Within r²SCAN, antiperovskite Fe₃SnC [Pm3̄m] is found to have an E_f of 0.2 eV atom⁻¹.
orthorhombic Nb₃SiN [Cmcm] was studied in r²SCAN, where its C11 equals 373 GPa, its C12 equals 164 GPa, its C13 equals 176 GPa, its C22 equals 350 GPa, its C23 equals 157 GPa and its C33 equals 454 GPa.
Mg8Au3Sn2 [Cmmm] was studied in r²SCAN, where its d_NN(Mg–Au) equals 2.80 Å and its d_NN(Mg–Sn) equals 2.86 Å.
Cr3Ni12Cu [P4/mmm] was studied in r²SCAN, where its total magnetic moment per atom equals 0.3 Bohr magnetons per atom.